LaCrF6 [#225] by PBEsol+DMFT → largest long-lived d-shell local moment in the paramagnetic state 2.931 μ_B, largest instantaneous d-shell moment m_inst 3.014 μ_B
NbPd2(110) [#139], 4.7 Å thick layer by HSE06 → electronic density of states near the Fermi level (within about 0.2 eV) 0.649 states/eV per atom
Zr2TiGa2 [C2/m] by r2SCAN → unit cell dimension a 6.964 Å, unit-cell edge length b 8.392 Å, c 3.932 Å
TiAg4 [#87] by PBEsol → polycrystalline shear modulus in the Voigt-Reuss-Hill approximation 47.60 GPa, aggregate Young's modulus Y (VRH) 127.4 GPa, elastic constant C11 176.1 GPa, elastic constant C12 95.63 GPa, elastic constant C13 119.4 GPa, elastic constant C33 158.5 GPa
BaYB12 [#225], Ba-site K (KBa), 1/4 substitution by PBEsol → electronic density of states near the Fermi level (within about 0.4 eV) 0.064 states/eV per atom
Pt2NiIn4(10-11) [#166], 7.2 Å thick layer by PBEsol → work function φ 4.2 eV
MgZr6Bi2 [P-62m] by SevenNet-0 (machine-learned potential) → formation energy -0.1 eV/atom
SrCaU2O8 [#10] by PBEsol+U → calculated widest gap in the density of states around E_F 2.717 eV, calculated energy gap between occupied and unoccupied states 2.717 eV
RuAgSn4 [#69], neutral Ag-on-Sn antisite defect (AgSn) (site 1 of 2), 24-atom cell, chemical potentials of the pure elements by PBEsol → defect formation energy 0.9 eV
Li2FeSiO4 [#31], Fe-site Cu (CuFe), 1/4 substitution by r2SCAN → ΔE_sub 0.9 eV
MgPd2(010) [#62], 8.2 Å thick layer by HISS → work function φ 4.1 eV
La2Fe2GeSi [#99], neutral interstitial Fe (Fe_i), supercell of 24 atoms by r2SCAN → displacement d_max of the most displaced host atom 0.272 Å
SrMgAl3 [I-4m2], neutral Mg interstitial, 45-atom cell by r²SCAN-L → electronic density of states near the Fermi level (within about 0.4 eV) 0.299 states/eV per atom
EuGa4 [#139], neutral interstitial Ga (Ga_i), supercell of 25 atoms by r2SCAN (remark: doubtful) → electronic density of states near the Fermi level (within about 0.4 eV) 0.581 states/eV per atom
HfNb2Mo3N6 [#149] by WC → electronic density of states near the Fermi level (within about 0.4 eV) 0.381 states/eV per atom
SrIr2O6 [#162], Ir-site Fe (FeIr), 1/6 substitution by r2SCAN (remark: doubtful) → electronic density of states near the Fermi level (within about 0.4 eV) 0.433 states/eV per atom, spin polarisation near the Fermi level -18.97 %, maximum atom-resolved spin moment 1.964 μ_B
Sc6In2N [#225] by PBEsol → Poisson's ratio (Voigt–Reuss–Hill average) 0.225, v_L (polycrystal) 5.647 km/s, speed of sound (shear waves, polycrystal) 3.363 km/s, Debye characteristic temperature from elastic data 411.0 K
Ag2HgGeSe3Te(010) [#8], 4.2 Å thick layer by HSE06 → ionisation energy 6.2 eV
NbRuGe(11-20) [#187], 10.6 Å thick layer by HSE06 → work function φ 4.4 eV
LaH2Cl [R-3m], sheet, 1 layer by LDA (remark: doubtful: it includes the strain energy of another functional's geometry) → formation energy -1.4 eV/atom
Mg2Ir3Sb(10-10) [#164], 15.3 Å thick layer by MS0 → work function φ 4.2 eV
Zn2ZrSn3O10 [#8] by PBEsol → formation energy -1.9 eV/atom
MnCo2Sn [P4/mmm] by r²SCAN+rVV10 → electronic density of states near the Fermi level (within about 0.4 eV) 0.726 states/eV per atom, spin polarisation near the Fermi level -10.56 %, maximum atom-resolved spin moment 3.482 μ_B; vs measured: MnCo2Sn (L2_1, Fm-3m): ordered moment 3.6 μB (for Mn)
Co3Si7 [Im-3m], Ge substituting for Si (4-fold site), 7.14% Ge by r²SCAN+rVV10 → calculated widest gap in the density of states around E_F 0.252 eV, calculated energy gap between occupied and unoccupied states 0.252 eV
BaGa2Ge2(11-20) [#164], 10.8 Å thick layer by r2SCAN → work function φ 3.2 eV
Pt4In [#74] by r2SCAN → volume per atom 16 Å^3/atom
MgMnCu2S4 [#121], Cu-site Ag (AgCu), 1/8 substitution by HSE06 → total spin moment per cell 12 μ_B, maximum atom-resolved spin moment 3.712 μ_B
LaYS3(010) [#11], 11.9 Å thick layer by HISS → EA 3.5 eV
ZrAuGa [#186] by PBEsol → electronic density of states near the Fermi level (within about 0.2 eV) 0.318 states/eV per atom, polycrystalline shear modulus in the Voigt-Reuss-Hill approximation 68.89 GPa, aggregate Young's modulus Y (VRH) 177.0 GPa, elastic constant C11 247.8 GPa, elastic constant C12 122.5 GPa, elastic constant C13 82.66 GPa
ThMn12 [#139] by PBEsol → unit cell dimension a 8.301 Å, c 4.515 Å
Sn4S4Te3Se [#6] by r²SCAN+D3(BJ) → reflectance R at λ = 589 nm 33.27 %, 589 nm refractive index 3.454, Im(ñ) at 589 nm 0.931, 193 nm refractive index 1.578, Im(ñ) at 193 nm 2.507
CoSi(010) [#14], 8.7 Å thick layer by HSE06 → work function φ 4.4 eV; vs measured: CoSi (P213): work function 4.87 eV (polycrystal)